Calculated properties

Q: What does HSE06 + SOC give for YSe$_2$ (P2$_1$/c, no. 14)?
A: The Seebeck coefficient S of the undoped material at 300 K is 481 μV K⁻¹, the Seebeck coefficient S of the undoped material at 600 K is 291 μV K⁻¹ and the Seebeck coefficient S of the undoped material at 900 K is 224 μV K⁻¹.

Task: estimate the r²SCAN + SOC result for Sr2ZnHfS5 (Cmc21).
Answer: Seebeck coefficient S of the undoped material at 900 K -435 μV K⁻¹

Task: estimate the r²SCAN + SOC result for CdZnTe2 (R3m).
Answer: a-axis Seebeck coefficient α$_a$ (undoped, T = 600 K) -505 μV K⁻¹, a-axis Seebeck coefficient α$_a$ (undoped, T = 900 K) -354 μV K⁻¹, Seebeck coefficient S$_c$ of the undoped material at 600 K -667 μV K⁻¹ and Seebeck coefficient S$_c$ of the undoped material at 900 K -412 μV K⁻¹

Task: estimate the r²SCAN + SOC result for Bi$_3$ScO$_7$ (C222$_1$, no. 20) (remark: The undoped crystal's own electrons and holes change the coefficient by 10 μV/K or more up to 10²⁰ per cm³ at 300 K, up to 10²¹ at 600 K and up to 10²¹ at 900 K, and the second set's often at heavier doping and lower temperature too. Those values, of which some even have their sign reversed, hang on the overlap, and on giving electrons and holes the same relaxation time. r2SCAN can close a real gap. HSE06 gives these bands a gap of 0.12 eV).
Answer: Seebeck coefficient S$_c$ of the undoped material at 300 K 49 μV K⁻¹, Seebeck coefficient S$_c$ of the undoped material at 600 K 98 μV K⁻¹ and Seebeck coefficient S$_c$ of the undoped material at 900 K 115 μV K⁻¹